First-principles data

When P_{C} (site 1 of 8) in Zr3NbSi4C8 (#6) (1 out of 16) is calculated with PBEsol+DMFT, the largest lasting moment of a d shell in the paramagnet is 0.159 μB and the largest instantaneous moment of a d shell is 1.678 μB. When MnBi2S4 (I41/amd) is calculated with PBEsol+DMFT, the largest lasting moment of a d shell in the paramagnet is 4.683 μB and the largest instantaneous moment of a d shell is 4.718 μB. We ran PBEsol+DMFT on Mn4PdNi5 (Pmmm) and found that its largest lasting moment of a d shell in the paramagnet is 3.569 μB and its largest instantaneous moment of a d shell is 3.719 μB. When MnPd2Ga (#123) is calculated with PBEsol+DMFT, the largest lasting moment of a d shell in the paramagnet is 3.867 μB and the largest instantaneous moment of a d shell is 3.959 μB. We ran PBEsol+DMFT on Na2MnSnSe4 (I-4) and found that its largest lasting moment of a d shell in the paramagnet is 4.783 μB and its largest instantaneous moment of a d shell is 4.806 μB. We ran PBEsol+DMFT on Co_{Ni} in gamma′-Fe3NiN (1 out of 8) and found that its largest lasting moment of a d shell in the paramagnet is 1.401 μB and its largest instantaneous moment of a d shell is 2.192 μB. We ran PBEsol+DMFT on CoCu2 (#10) and found that its largest lasting moment of a d shell in the paramagnet is 1.107 μB, its largest instantaneous moment of a d shell is 1.664 μB and its mass enhancement of the quasiparticles is 3.170. We ran PBEsol+DMFT on a (111)-oriented surface of Rb2RuI6 (#225) (12.7 Å slab) and found that its largest lasting moment of a d shell in the paramagnet is 1.831 μB and its largest instantaneous moment of a d shell is 2.194 μB.